1. hafnium oxide HfO2 [Pca2_1, orthorhombic], Va_{O}–C_{O} pair, charge +1, spin 1/2, on the O site with 4 Hf at a mean 2.18 Å and the O site with 4 Hf at a mean 2.18 Å, about C1 symmetry, nucleus: C with 4 Hf at 2.15 to 2.44 Å, part of the defect and with the most spin: r2SCAN on HSE06 geometries (remark: this charge is never the stable one; the electron may be partly the host's own) net spin on the atom (in its Voronoi cell) 0.685 electrons
2. 3C-SiC [F-43m, cubic], substitutional vanadium impurity at the Si site, 3C polytype, charge -1, spin 1, about Td symmetry, nucleus: C with 4 Si at 1.87 to 1.89 Å, 4.78 Å from the atom with the most spin, mean of 12 alike: r2SCAN on HSE06 geometries net spin on the atom (in its Voronoi cell) 0.001 electrons